Calculated properties

Q: What does RPBE give for a single W adatom on Cr-substituted Ta(110) (Cr in 1/4 of the top layer) (remark: the same calculation in r2SCAN+rVV10 missed its lab check on metal adatoms; the added element's arrangement is assumed)?
A: The Eb of the adatom relative to the free atom (negative = bound) is -6.522 eV.

Task: estimate the PBEsol result for a single W adatom on Cu(100) with Ti in a quarter of its top layer (remark: the same calculation in r2SCAN+rVV10 missed its lab check on metal adatoms; the adatom is metastable, as it's lower once it enters or rearranges the surface; the added element's arrangement is assumed).
Answer: Eb of the adatom relative to the free atom (negative = bound) -5.744 eV

Q: What does r²SCAN+rVV10 give for a single Au adatom on Pd(100) (remark: this method missed its lab check on metal adatoms; the slab's magnetism may be an artefact)?
A: The Eb of the adatom relative to the free atom (negative = bound) is -3.702 eV.

Q: What does RPBE give for a single Ru adatom on one layer of pseudomorphic Ru on W(110) (remark: the same calculation in r2SCAN+rVV10 missed its lab check on metal adatoms; the clean slab's structure differs between functionals; the added element's arrangement is assumed)?
A: The Eb of the adatom relative to the free atom (negative = bound) is -4.782 eV.

Task: estimate the PBEsol result for a Si adatom on Pt(111) (remark: not checked against measurements).
Answer: Eb of the adatom relative to the free atom (negative = bound) -6.542 eV

Task: estimate the RPBE result for a single Mg adatom on θ-TaN(0001), with a full layer of NH in the places of the next N (remark: the same calculation in r2SCAN+rVV10 missed its lab check on metal adatoms; an idealized termination).
Answer: Eb of the adatom relative to the free atom (negative = bound) -1.046 eV

Q: What does r²SCAN+rVV10 give for an isolated Cr adatom on the 4H SiC(0001) surface in which each top Si atom carries a single H (remark: this method missed its lab check on metal adatoms)?
A: The Eb of the adatom relative to the free atom (negative = bound) is -0.383 eV.

Q: What does HSE06+D3(BJ)//r²SCAN+rVV10 give for a single Zr adatom on monolayer MoSe₂ (remark: the same calculation in r2SCAN+rVV10 missed its lab check on metal adatoms; the adatom is metastable, as it's lower once it enters or rearranges the surface)?
A: The Eb of the adatom relative to the free atom (negative = bound) is -2.708 eV.

Q: What does r²SCAN+rVV10 give for a V adatom on Zn(0001) (remark: this method missed its lab check on metal adatoms)?
A: The Eb of the adatom relative to the free atom (negative = bound) is -2.035 eV.

Q: What does r²SCAN+rVV10 give for a Ni adatom on Mo(100) (remark: this method missed its lab check on metal adatoms; the slab's magnetism may be an artefact)?
A: The Eb of the adatom relative to the free atom (negative = bound) is -4.861 eV.

Q: What does r²SCAN+rVV10 give for a single Sb adatom on bare TiN(111), ending in Ti (remark: not checked against measurements; the slab's magnetism may be an artefact)?
A: The Eb of the adatom relative to the free atom (negative = bound) is -4.831 eV.

Q: What does rev-vdW-DF2 give for a single Y adatom on bare β-Si3N4(0001) (remark: the same calculation in r2SCAN+rVV10 missed its lab check on metal adatoms; the adatom is metastable, as it's lower once it enters or rearranges the surface; the surface is metastable, as it has a lower form)?
A: The Eb of the adatom relative to the free atom (negative = bound) is -7.026 eV.

Q: What does r²SCAN+rVV10 give for a single N adatom on Rh(110) (remark: not checked against measurements; the slab's magnetism may be an artefact)?
A: The Eb of the adatom relative to the free atom (negative = bound) is -5.047 eV.

Task: estimate the RPBE result for a single P adatom on Al(100) (remark: not checked against measurements).
Answer: Eb of the adatom relative to the free atom (negative = bound) -4.202 eV

Task: estimate the PBEsol result for the Mg adatom on single-layer 1T-ZrS₂ (remark: the same calculation in r2SCAN+rVV10 missed its lab check on metal adatoms).
Answer: Eb of the adatom relative to the free atom (negative = bound) -2.187 eV

Q: What does RPBE give for a single S adatom on Ir(111) (remark: not checked against measurements)?
A: The Eb of the adatom relative to the free atom (negative = bound) is -4.836 eV.

Q: What does RPBE give for a single gold adatom on ruthenium (0001) subjected to 3% in-plane biaxial compression (remark: the same calculation in r2SCAN+rVV10 missed its lab check on metal adatoms)?
A: The Eb of the adatom relative to the free atom (negative = bound) is -2.659 eV.

Task: estimate the rev-vdW-DF2 result for a single Sn adatom on uncoated RuAl(110) (remark: the same calculation in r2SCAN+rVV10 missed its lab check on metal adatoms).
Answer: Eb of the adatom relative to the free atom (negative = bound) -4.464 eV

Task: estimate the r²SCAN+rVV10 result for a single Ti adatom on graphene under 3% of biaxial tension (remark: this method missed its lab check on metal adatoms).
Answer: Eb of the adatom relative to the free atom (negative = bound) -1.805 eV

Task: estimate the rev-vdW-DF2 result for a single O adatom on bare TaC(100) (remark: not checked against measurements).
Answer: Eb of the adatom relative to the free atom (negative = bound) -6.271 eV

Q: What does rev-vdW-DF2 give for one Au adatom on monolayer WS₂ stretched biaxially by 3% (remark: the same calculation in r2SCAN+rVV10 missed its lab check on metal adatoms)?
A: The Eb of the adatom relative to the free atom (negative = bound) is -0.839 eV.

Q: What does RPBE give for a Pb adatom on Nb(110) (remark: the same calculation in r2SCAN+rVV10 missed its lab check on metal adatoms)?
A: The Eb of the adatom relative to the free atom (negative = bound) is -3.193 eV.

Q: What does r²SCAN+rVV10 give for a single Ti adatom on bare anatase TiO2(101) (remark: this method missed its lab check on metal adatoms; the adatom is metastable, as it's lower once it enters or rearranges the surface)?
A: The Eb of the adatom relative to the free atom (negative = bound) is -5.418 eV.

Task: estimate the rev-vdW-DF2 result for the Si adatom on single-layer 1T-SnS₂ (remark: not checked against measurements).
Answer: Eb of the adatom relative to the free atom (negative = bound) -3.254 eV

Task: estimate the PBEsol result for a single Si adatom on monolayer WSe₂ (remark: not checked against measurements).
Answer: Eb of the adatom relative to the free atom (negative = bound) -1.293 eV

Task: estimate the HSE06+D3(BJ)//r²SCAN+rVV10 result for the Ag adatom on single-layer 1T-HfS₂ (remark: the same calculation in r2SCAN+rVV10 missed its lab check on metal adatoms; the program warned about an electronic state; may depend on the cell and k-mesh).
Answer: Eb of the adatom relative to the free atom (negative = bound) -1.388 eV

Q: What does RPBE give for a single Co adatom on Au(111) under 1.5% of biaxial compression (remark: the same calculation in r2SCAN+rVV10 missed its lab check on metal adatoms)?
A: The Eb of the adatom relative to the free atom (negative = bound) is -2.254 eV.

Q: What does RPBE give for a single Si adatom on Ag(110) (remark: not checked against measurements)?
A: The Eb of the adatom relative to the free atom (negative = bound) is -3.553 eV.

Task: estimate the PBEsol result for a single Sn adatom on bare AlN(10-10) (remark: the same calculation in r2SCAN+rVV10 missed its lab check on metal adatoms).
Answer: Eb of the adatom relative to the free atom (negative = bound) -3.002 eV

Q: What does PBEsol give for a single Ir adatom on monolayer h-BN under 1.5% of biaxial tension (remark: the same calculation in r2SCAN+rVV10 missed its lab check on metal adatoms; functionals disagree on its spin)?
A: The Eb of the adatom relative to the free atom (negative = bound) is -1.752 eV.

Q: What does rev-vdW-DF2 give for a single Hf adatom on clean α-Al₂O₃(0001) (remark: the same calculation in r2SCAN+rVV10 missed its lab check on metal adatoms; the adatom is metastable, as it's lower once it enters or rearranges the surface)?
A: The Eb of the adatom relative to the free atom (negative = bound) is -4.509 eV.

Q: What does rev-vdW-DF2 give for one Ag adatom on monolayer MoS₂ stretched biaxially by 1.5% (remark: the same calculation in r2SCAN+rVV10 missed its lab check on metal adatoms)?
A: The Eb of the adatom relative to the free atom (negative = bound) is -0.726 eV.